{"compound": "PrIrGe2(0 0 1)", "space_group": "Immm", "method": "RPBE", "RPBE-calculated carbon adsorption energy ΔE_C* [eV]": 2.47}
{"compound": "Pt2In2Sn(0001)", "space_group": "P6_3/mmc", "method": "RPBE", "remark": "relaxed again to a volume 11% larger than its try's", "RPBE-calculated carbon adsorption energy ΔE_C* [eV]": 4.43, "RPBE-calculated adsorption energy E_ads for CH3 [eV]": 1.07, "difference in adsorption energy (C minus CH3) calculated with the RPBE functional [eV]": 3.36}
{"compound": "Nd2NiCuC4(1 1 1)", "space_group": "Pmm2", "method": "RPBE", "RPBE-calculated carbon adsorption energy ΔE_C* [eV]": 2.43}
{"compound": "LaPt2Sn(10-12)", "space_group": "P6_3/mmc", "method": "RPBE", "RPBE-calculated carbon adsorption energy ΔE_C* [eV]": 3.19, "RPBE-calculated adsorption energy E_ads for CH3 [eV]": 0.84, "difference in adsorption energy (C minus CH3) calculated with the RPBE functional [eV]": 2.35}